Computed values

According to DFT-PBEsol, O substituting for N (site 1 of 4) in α-silicon nitride (1 in 16) has a ΔE_sub of 1.3 eV.
At the rev-vdW-DF2 level, Ga substituting for Zn in Cd2ZnS3 (space group P3m1) (1 in 4) (remark: doubtful: it includes the strain energy of another functional's geometry) shows a ΔE_sub of 1.0 eV.